DFT results

monoclinic Co2VO4 in Cm was studied in r²SCAN+U, where its K0 equals 174 GPa.
Within r²SCAN, orthorhombic LaIr2Al3 in Cmcm is found to have a K0 of 130 GPa.
Within r²SCAN, K2NiF4-type Sr2ZrO4 is found to have a K0 of 129 GPa.
tetragonal K2Cd2OTe2 in I4/mmm was studied in PBEsol, where its K0 equals 34 GPa.
Within r²SCAN, tetragonal titanium monotelluride (TiTe) in P4/nmm is found to have a K0 of 39 GPa.
Al3BO6 in Pnma was studied in r²SCAN, where its K0 equals 230 GPa.
triclinic Cd3MnFe4Ga4S16 in P1 was studied in r²SCAN, where its K0 equals 39 GPa.
Within r²SCAN, rhombohedral Ti7Ru4Os5Sb4 in R3m is found to have a K0 of 214 GPa.
LiNbO3-type zinc metagermanate was studied in r²SCAN, where its K0 equals 226 GPa.
Within r²SCAN+rVV10, orthorhombic tellurium tetrafluoride (TeF4) in P212121 is found to have a K0 of 20 GPa.
Within r²SCAN, LiNbFe2SiP in P4/nmm is found to have a K0 of 112 GPa.
Within r²SCAN, MnTcO3 in R3c is found to have a K0 of 206 GPa.